r2SCAN run on Br6Cu2Sn, neutral V_Br in a sheet, 36-atom cell finished: electron affinity = 5.62 eV
r2SCAN run on LaAuAgGe2 (I-4m2), (100) surface, 8.7 Å film finished: surface energy = 1.17 J/m2
PBEsol run on In8Pd3PtZr4 (I4/mmm, tetragonal) finished: bulk modulus = 120 GPa
HSE06 run on (001) CsI2Li surface (P4/nmm, tetragonal), 10.5 Å film finished: ionization potential = 5.86 eV